| compound | symmetry | case | theory | remark | work function φ [eV] |
|---|---|---|---|---|---|
| Cs4PF | Pmn21 | (100) slab, 8.5 Å film | PBEsol | doubtful | 1.80 |
| CuCo | P-6m2 | (11-20) slab, 6.2 Å film | PBE | - | 4.49 |